Formula	Case	Theory	Remark	TS energy shift, covered minus clean surface, gas-referenced [eV]
the reaction N2H4* → NH2NH* + H* on Ru(0001) precovered with 3.1 Me-amd per nm²	1.59 nm² cell, Me-amd: N,N'-dimethylacetamidinate	RPBE//rev-vdW-DF2	the clean surface's cell may differ in width	1.40
reaction Rh(MeCp)(chd)* → Rh(MeCp)* + chd* on Rh(111) precovered with 7.6 O per nm²	1.57 nm² cell, chd: 1,3-cyclohexadiene	r2SCAN+rVV10//rev-vdW-DF2	the same calculation in rev-vdW-DF2 missed its lab check on clean surfaces' barriers; the layer has a lower arrangement that the search missed; the search may have missed a lower arrangement of the layer; DFT didn't follow the whole path; the slab's lower magnetic state isn't used; it binds differently on the clean surface; the clean surface's value is doubtful	0.02
*CH3CH(CH3)OH → *CH3CH(CH3)O + *H on C6H6*-precovered Mo(110), 1.7 C6H6* nm⁻²	1.75 nm² cell	rev-vdW-DF2	this method missed its lab check on clean surfaces' barriers; the clean surface's cell may differ in width	0.08
reaction Ir(MeCp)(cod)* → Ir(cod)* + (MeCp)* on Ir(211) precovered with 5.5 H per nm²	1.82 nm² cell, cod: 1,5-cyclooctadiene	r2SCAN+rVV10//rev-vdW-DF2	the same calculation in rev-vdW-DF2 missed its lab check on clean surfaces' barriers; it binds differently on the clean surface; the top lies below the separated reactants or products	1.09
cleavage of adsorbed SiHCl3 to adsorbed SiHCl2 plus adsorbed Cl on Ni/Si-terminated NiSi(111) precovered to 1.9 dmap per nm²	1.54 nm² cell, dmap: 1-dimethylamino-2-propoxide	rev-vdW-DF2	this method missed its lab check on clean surfaces' barriers; the layer has a lower arrangement that the search missed; the clean surface was searched harder than the layer; the saddle is mainly another motion than the bond's breaking; the clean surface's cell may differ in width	-0.22